chalcopyrite MgSiAs2 (space group I-42d), Co substituting for Si, 1 in 10 by LDA (remark: doubtful: it includes the strain energy of another functional's geometry) => energy of substitution 2.34 eV
ordered GeSe0.5Te0.5 (space group Pmc21) by MS1 (remark: doubtful: it includes the strain energy of another functional's geometry) => formation enthalpy -0.05 eV per atom
Pb2CdO2I2 (space group C2/m) by HISS => electron effective mass 0.43 m₀
YMnRuC2 (space group I-4m2), V_{Ru}^{0}, 25-atom cell by PBEsol => average outward relaxation of the first-neighbor shell around the defect -0.172 angstrom, maximum host-atom displacement 0.209 angstrom
(110)-oriented ordered SnAs0.8P0.2 surface (space group I4/mmm), 11.3 Å film by r2SCAN+SOC => electron work function 4.55 eV
BeCuGaSe3 (space group Cm) by HSE06 => calculated lowest direct bandgap 1.823 eV
VSnS4 (space group P21/c), S_{V}^{0}, 24-atom cell, from the pure elements by HSE06 (remark: doubtful: it includes the strain energy of another functional's geometry) => energy of formation 5.56 eV
Mn5Si3-type Zr5Si3 by AM05 => D(E) averaged from about 0.4 eV below to about 0.4 eV above E_F 0.535 states/eV per atom